Calculated properties

According to r2SCAN+rVV10//rev-vdW-DF2, the reaction Ru(CH2CHCHCH2)(PhEt)* → Ru(CH2CHCHCH)(PhEt)* + H* on Ru(0001) precovered with 0.6 PhEt per nm² (1.59 nm² cell, PhEt: ethylbenzene) (remark: the same calculation in rev-vdW-DF2 missed its lab check on clean surfaces' barriers; it binds differently on the clean surface) has an energy of the transition state less that on the clean surface, both relative to the gas of 0.54 eV.